Simulation summary

According to r2SCAN meta-GGA, substitutional N on the O site in amorphous In-Ga-O (In:Ga = 1:5) (on a threefold O site with Ga (1.87, 1.89 Å) and In (2.13 Å) neighbors in the defect-free host, Fermi energy at the conduction band edge, with respect to ½N2 and ½O2) (remark: a learned potential made the glass; not checked against measurements, and a related check on crystals missed; one site in one model) has a formation energy (charge +1) of 5.47 eV and a formation energy (charge -1) of 3.53 eV.
At the HSE06 (relaxed in HSE06) level, substitutional N on the O site in amorphous In-Ga-O (In:Ga = 1:2) (O site, pre-defect bonds to Ga of 1.86/1.87/2.06 Å, EF = EC, vs. ½N2 and ½O2) (remark: a learned potential made the glass; not checked against measurements, and a related check on crystals missed; one site in one model) shows a formation energy (charge +1) of 5.89 eV, a formation energy (charge 0) of 4.67 eV and a formation energy (charge -1) of 3.64 eV.
At the HISS level, interstitial H near the interface of nitrided SiO2 on 4H-SiC(11-20) (5.3 Å into the 4H-SiC from interface 2, bonded to 1 C + 1 Si at charge +1, bonded to 4 Si at charge -1, Fermi level at the VBM of 4H-SiC, against H2 molecules) (remark: one site in one model; its depth differs with its charge; not checked against measurements) shows a formation energy (charge -1) of 4.67 eV.
At the RPBE//rev-vdW-DF2 level, Al(CH3CH(CH2)CH3)3F on Al-terminated Al3Ti(110) (remark: the same calculation in rev-vdW-DF2 missed its lab check) shows a formation energy (against Al(s), CH4(g), HF(g) and H2(g)) of 8.33 eV.